| compound | case | method | result |
|---|---|---|---|
| isopropanol on bare aluminum(111) | coverage 0.91 per nm², intact | rev-vdW-DF2 | shortest O-Al bond length between adsorbate and surface 2.04 Å |
| EtOH adsorbed on hydroxylated α-Al2O3(1-102), with 4.1 terminal OH and 4.1 bridging OH per nm² | coverage 0.82 per nm², intact | r²SCAN+rVV10 | shortest O-Al bond length between adsorbate and surface 1.93 Å; closest H···O hydrogen-bonding contact from adsorbate O-H to the acceptor O 1.54 Å; largest change in O-H bond length on adsorption 0.064 Å; largest change in C-O bond length on adsorption 0.037 Å |